compound; case; functional; remark; result
elementary step Ta(NH3)I4(ad) → TaI4(ad) + NH3(ad) on ε-TaN(10-11) terminated by N atoms; -; harmonic transition-state theory on r²SCAN+rVV10//rev-vdW-DF2; the same calculation in rev-vdW-DF2 missed its lab check on barriers; "log10 of the forward rate constant in s⁻¹ (200 °C) 8.3; log10 of the forward rate constant in s⁻¹ (300 °C) 9.3; log10 of the forward rate constant in s⁻¹ (400 °C) 10.0; log10 of the backward rate constant in s⁻¹ (300 °C, per site at unit coverages) 3.2"
hydroxylated (-111) surface of monoclinic HfO2 with 2.3 terminal OH/nm² and 2.3 bridging OH/nm²; band of the O-H stretch of hydrogen-bonded OH bonded to two Hf (one mode per cell) at the reacting site before the step Mo(CO)6 → Mo(CO)5* + CO, 1.3 nm² cell; r²SCAN+rVV10; not checked against measurements; infrared intensity (per cell, field normal to the surface) 38 km/mol
bare Ru(0001) surface; "reaction HfCp(NMe2)3 → C11H22HfN3* + H* (by C-H scission; HfCp(NMe2)3 = (cyclopentadienyl)tris(dimethylamido)hafnium) at a full inhibitor layer of trimethylamine (bound by NMe3 → C3H8N* + ½ H2; 3.2 per nm²), 1.57 nm² cell"; optB88-vdW//r²SCAN+rVV10; "not checked against measurements; the inhibitors move aside, over an unknown barrier"; reaction energy (from the separated reactants to the adsorbed products) 0.03 eV
amorphous InGaZnO4 (cooled at 270 K/ps); "H atom (neighbours Zn at 1.66 Å (which has 3 O), Ga at 1.72 Å (4 O); nearest O at 2.44 and 2.50 Å) at an O vacancy holding one H (charge -1; as H on metal; the missing O was bonded to 1 In, 1 Ga and 1 Zn; nearest metals Zn at 1.5 Å, Ga at 2.0 Å, In at 2.8 Å, In at 3.2 Å and Ga at 3.3 Å)"; LAK on r²SCAN geometries; "such values missed their lab check, which had only other elements; a learned potential made the glass; it may ionize in a larger cell; metals trap two of the electrons, and in HSE06 such forms are almost never as stable as charge +1"; "quadrupole coupling C_Q of ²H 0.088 MHz; field-gradient asymmetry η 0.12"